[HSE06] B4PAsSb2 (space group R3m): calculated band gap = 1.09 eV
[HSE03] Ba2MgAu, (110) film, about 8 Å thick (on the ordered crystal's own axes), with Ni for the outermost Au: calculated band gap = 0.00 eV
[HSE12s] PdAu3Cu2Sn8 (space group Pm): calculated band gap = 0.00 eV
[r2SCAN] HoAgTe2 (space group P-42_1m): calculated band gap = 0.00 eV
[HISS] ordered Mg0.5Zn0.5O (space group P4/nmm): calculated band gap = 4.93 eV [measured: Mg0.5Zn0.5O (alloy): band gap 4.5 eV (film)]
[HISS] Co2Sb3 (space group R-3c), (11-20) facet, film 9.6 angstroms in thickness: calculated band gap = 0.00 eV
[r²SCAN+D3(BJ)] Ca2CdI6 (space group C2/m), nanosheet, 3-layer stack: calculated band gap = 3.15 eV
[PBEsol] Sr2PdAg (space group Fm-3m), (110) surface, 7.9 Å film: calculated band gap = 0.00 eV
[r2SCAN] alpha-sodium monouranate, (100) facet, film 8.5 angstroms in thickness: calculated band gap = 1.83 eV
[r2SCAN] Cr2Rh5 (space group C2/c), (001) facet, film 6.7 angstroms in thickness (remark: doubtful): calculated band gap = 0.00 eV
[HSE06] InAlBP3 (space group Imm2), (010) facet, film 3.7 angstroms in thickness: calculated band gap = 1.72 eV
[r²SCAN+SOC] La4In3 (space group R-3), (10-10) facet, film 8.4 angstroms in thickness: calculated band gap = 0.00 eV